Computed values

Formula & Symmetry & Case & Theory & Result \\
\hline
CuCdAlS3 & Cm & +1% biaxial strain in the (001) plane & DFT-PBEsol & lowest q = 0 optical phonon frequency ν$_{opt}$ (minus sign if imaginary) 59.92 cm^-1 \\
RaSrSTe & R3m, no. 160 & on the lattice of BaSrSTe & DFT-PBEsol & lowest q = 0 optical phonon frequency ν$_{opt}$ (minus sign if imaginary) 74.36 cm^-1; mean electronic dielectric constant ε$_∞$ 5.871; zero-frequency electronic refractive index (directional average) 2.423; birefringence (n$_e$ − n$_o$) -0.007 \\
Cu$_2$GeSTeSe & P2$_1$, no. 4 & - & DFT-PBEsol & lowest q = 0 optical phonon frequency ν$_{opt}$ (minus sign if imaginary) 44.67 cm^-1 \\
ScNi4Pb & Cmmm & - & DFT (LDA) & lowest q = 0 optical phonon frequency ν$_{opt}$ (minus sign if imaginary) -55.40 cm^-1 \\